* amorphous-phase InGaZnO4, Ga atom (bonded to 4 O; 3.60 Å from the defect) at an O vacancy holding two H (charge +2; as one H on metal and a hydroxyl; the missing O was bonded to 1 In, 1 Ga and 1 Zn; nearest metals Ga at 1.8 Å, In at 2.4 Å, Zn at 2.5 Å, Zn at 3.0 Å and Ga at 3.6 Å): HSE06 on r2SCAN geometries (remark: such values missed their lab check; a learned potential made the glass) ⁷¹Ga quadrupole coupling constant (C_Q) -16.0 MHz